Computed values

- Li3Ba3YSc2O9 [C2221]: r²SCAN+rVV10 density 5.20 g/cm3, E_compound − E_competing phases 3 meV per atom, cohesive energy 5.90 eV per atom
- SrNb4O8 [P63/mmc], no spin: DFT (r2SCAN) density 5.12 g/cm3, cohesive energy 6.65 eV per atom, N(E_F) 0.363 per eV per atom
- NbCo2 [Fd-3m]: DFT (LDA) density 9.79 g/cm3, E_compound − E_competing phases 24 meV per atom, N(E_F) 1.42 per eV per atom
- Au2Ti4N3 [P-3m1]: DFT (r2SCAN) density 9.56 g/cm3, E_compound − E_competing phases 32 meV per atom, cohesive energy 5.85 eV per atom, N(E_F) 0.56 per eV per atom
- Na2Nb3O6 [P63/mcm]: DFT (r2SCAN) density 5.30 g/cm3, E_compound − E_competing phases 23 meV per atom, cohesive energy 6.05 eV per atom, N(E_F) 0.18 per eV per atom
- PmCuO2 [R-3m]: DFT (r2SCAN) density 5.95 g/cm3, E_compound − E_competing phases 36 meV per atom
- Hf2ON2 [Ibca]: DFT (r2SCAN) density 10.51 g/cm3, E_compound − E_competing phases 10 meV per atom, cohesive energy 7.49 eV per atom
- MgBeSi2P4 [I-4]: DFT (r2SCAN) density 2.36 g/cm3, E_compound − E_competing phases 52 meV per atom, cohesive energy 3.99 eV per atom
- TaPd8Cu6 [P-31m]: DFT (r2SCAN) density 11.30 g/cm3, E_compound − E_competing phases 142 meV per atom, cohesive energy 4.36 eV per atom, N(E_F) 0.66 per eV per atom
- Li16Zn8Ge8O31(O2) [P1]: DFT (r2SCAN) density 4.12 g/cm3, E_compound − E_competing phases 32 meV per atom, cohesive energy 4.47 eV per atom
- TaGe2 [I4/mmm]: DFT (r2SCAN) density 11.22 g/cm3, cohesive energy 5.38 eV per atom, N(E_F) 0.252 per eV per atom [measured: TaGe2 (CrSi2 type, P6222): density 11.392 g/cm³ (X-ray density)]
- Mn4Al4Ge [P4/nmm]: DFT (r2SCAN) density 5.14 g/cm3, E_compound − E_competing phases 7 meV per atom, cohesive energy 3.74 eV per atom, N(E_F) 0.28 per eV per atom
- Cs2MgTe2 [Ibam]: DFT (r2SCAN) density 3.97 g/cm3, E_compound − E_competing phases -35 meV per atom, cohesive energy 2.82 eV per atom
- ordered ReTe0.75S1.25 [R3m]: r²SCAN+rVV10 density 8.76 g/cm3, E_compound − E_competing phases 38 meV per atom, cohesive energy 4.95 eV per atom
- Ti2TaAu2C2 [R-3m]: DFT (r2SCAN) density 12.00 g/cm3, E_compound − E_competing phases -2 meV per atom, cohesive energy 6.36 eV per atom, N(E_F) 0.55 per eV per atom
- YbNiSn [Pnma]: DFT (r2SCAN) density 9.68 g/cm3, E_compound − E_competing phases -53 meV per atom, cohesive energy 3.90 eV per atom, N(E_F) 1.00 per eV per atom
- CsRbAuTl2In4 [P4/nmm]: r²SCAN+rVV10 density 7.45 g/cm3, E_compound − E_competing phases 25 meV per atom, cohesive energy 2.53 eV per atom, N(E_F) 0.38 per eV per atom
- Cs15Ca16CrI16Br32 [Fmm2]: r²SCAN0 density 3.80 g/cm3, E_compound − E_competing phases 23 meV per atom
- Al5V5O20·H2O [P1]: DFT (r2SCAN) density 1.96 g/cm3, E_compound − E_competing phases 51 meV per atom, cohesive energy 5.85 eV per atom
- TiMnCo [Imma]: DFT (r2SCAN) density 6.62 g/cm3, E_compound − E_competing phases 44 meV per atom, cohesive energy 4.47 eV per atom, N(E_F) 0.54 per eV per atom
- ZnNi3O7 [R-3]: r²SCAN+U density 5.32 g/cm3, E_compound − E_competing phases 118 meV per atom
- Hf5Te4 [I4/m]: DFT (r2SCAN) density 10.69 g/cm3, E_compound − E_competing phases 27 meV per atom, cohesive energy 5.26 eV per atom, N(E_F) 0.58 per eV per atom
- CsSc21B24Sb6N6 [P-62m]: DFT (r2SCAN) density 4.41 g/cm3, cohesive energy 5.86 eV per atom, N(E_F) 0.232 per eV per atom
- LiMgScTeO6 [P1]: DFT (r2SCAN) density 4.41 g/cm3, E_compound − E_competing phases 17 meV per atom, cohesive energy 5.08 eV per atom
- Mg3Ga2W4O18 [P321], no spin: DFT (r2SCAN) density 6.98 g/cm3, cohesive energy 5.86 eV per atom
- NiSc7I12 [R-3]: r²SCAN+rVV10 density 4.92 g/cm3, E_compound − E_competing phases -9 meV per atom, cohesive energy 3.86 eV per atom
- Hf6Ag2Hg4N3 [C2/m]: DFT (r2SCAN) density 13.67 g/cm3, E_compound − E_competing phases 52 meV per atom, cohesive energy 4.82 eV per atom, N(E_F) 0.27 per eV per atom
- Ba2AgInTe4 [I-42m]: r²SCAN+rVV10 density 6.36 g/cm3, E_compound − E_competing phases 46 meV per atom, cohesive energy 3.73 eV per atom
- NaC2H [Pbcm]: r²SCAN+rVV10 density 1.70 g/cm3, E_compound − E_competing phases 56 meV per atom, cohesive energy 4.82 eV per atom, N(E_F) 0.04 per eV per atom
- LiScHfZrS6 [C2]: r²SCAN+rVV10 density 4.02 g/cm3, E_compound − E_competing phases 8 meV per atom, cohesive energy 5.59 eV per atom
- TaAlC2 [P63/mmc]: DFT (r2SCAN) density 9.26 g/cm3, cohesive energy 6.75 eV per atom, N(E_F) 0.268 per eV per atom
- Mg10In2O13 [P-1], no spin: DFT (r2SCAN) density 4.44 g/cm3, cohesive energy 5.05 eV per atom